DFT results

- monoclinic MgP₄ (P2₁/c): r2SCAN meta-GGA mean force-constant self-term for Mg 80 N/m, mean force-constant self-term for P 200 N/m
- triclinic Al₂ZnSe₃S (P1): r2SCAN meta-GGA mean force-constant self-term for Zn 96 N/m, mean force-constant self-term for Al 182 N/m, mean force-constant self-term for Se 141 N/m, mean force-constant self-term for S 149 N/m
- tetragonal AlNi₄Zr₅ (P4/m): r2SCAN meta-GGA mean force-constant self-term for Zr 130 N/m, mean force-constant self-term for Ni 91 N/m, mean force-constant self-term for Al 113 N/m
- YRh2Si2 (I4/mmm): r2SCAN meta-GGA mean force-constant self-term for Y 103 N/m, mean force-constant self-term for Rh 233 N/m, mean force-constant self-term for Si 189 N/m
- tetragonal Ga₃Ru (P4₂/mnm): r2SCAN meta-GGA mean force-constant self-term for Ru 299 N/m, mean force-constant self-term for Ga 122 N/m
- monoclinic Sc₃PdAg₃O₈ (C2/m): r2SCAN meta-GGA mean force-constant self-term for Ag 123 N/m, mean force-constant self-term for Pd 521 N/m, mean force-constant self-term for Sc 238 N/m, mean force-constant self-term for O 198 N/m
- rhombohedral RuMgF₆ (R3̄): r2SCAN meta-GGA mean force-constant self-term for Mg 171 N/m, mean force-constant self-term for Ru 722 N/m, mean force-constant self-term for F 145 N/m
- hexagonal Li₃Sb: r2SCAN meta-GGA mean force-constant self-term for Li 37 N/m, mean force-constant self-term for Sb 84 N/m
- rhombohedral TiMg₂Y₃S₈ (R3̄m): r2SCAN meta-GGA mean force-constant self-term for Y 148 N/m, mean force-constant self-term for Mg 89 N/m, mean force-constant self-term for Ti 113 N/m, mean force-constant self-term for S 113 N/m
- tetragonal PtSm₂BaO₅ (P4/mbm): r2SCAN meta-GGA mean force-constant self-term for Ba 79 N/m, mean force-constant self-term for Sm 218 N/m, mean force-constant self-term for Pt 438 N/m, mean force-constant self-term for O 170 N/m
- CdI2-type GeI2 (P-3m1): r²SCAN+rVV10 mean force-constant self-term for Ge 48 N/m, mean force-constant self-term for I 47 N/m
- trigonal Ti₃NiS₆ (P3̄1c): r2SCAN meta-GGA mean force-constant self-term for Ni 66 N/m, mean force-constant self-term for Ti 131 N/m, mean force-constant self-term for S 146 N/m
- loellingite FeAs₂: r2SCAN meta-GGA mean force-constant self-term for Fe 258 N/m, mean force-constant self-term for As 205 N/m
- RbSeH (P21/m): r²SCAN+rVV10 mean force-constant self-term for Rb 28 N/m, mean force-constant self-term for H 112 N/m, mean force-constant self-term for Se 133 N/m
- tetragonal CuAgSr₂O₄ (P4/mmm): r2SCAN meta-GGA mean force-constant self-term for Ag 169 N/m, mean force-constant self-term for Sr 104 N/m, mean force-constant self-term for Cu 264 N/m, mean force-constant self-term for O 115 N/m
- monoclinic Ag₃YP₂S₈ (C2/c): r2SCAN meta-GGA mean force-constant self-term for Ag 41 N/m, mean force-constant self-term for Y 121 N/m, mean force-constant self-term for P 362 N/m, mean force-constant self-term for S 148 N/m